The (010) surface of BaCuTe2O7 (Ama2) (ending in Ba over 2 O) was studied in DFT (r2SCAN), where its occupied surface-state energy relative to the VBM equals 0.15 eV and its half the trace of the surface stress tensor (tensile positive) equals -0.9 N/m.
The (011) surface of ZnSO4·H2O (C2/c) (ending in O over 2 O) was studied in DFT (r2SCAN), where its occupied surface-state energy relative to the VBM equals 0.32 eV, its unoccupied surface-state depth (Ec − Ess) equals 0.10 eV and its half the trace of the surface stress tensor (tensile positive) equals 0.9 N/m.